{"formula": "outward migration of F at the CsCl-structured RuSi(110) surface with mixed Ru/Si termination", "case": "F areal density 1.4 nm⁻², from the energetically preferred site 2.15–4.3 Å below the surface to that in the top 2.15 Å", "xc": "rev-vdW-DF2", "remark": "not checked against measurements; the shallow and deep sites lie at nearly one depth; rough, as the saddle is mainly a motion of other atoms", "ZPE-corrected barrier minus uncorrected barrier [eV]": -0.02, "ν_0(300 °C) [s⁻¹]": 6.1e+12}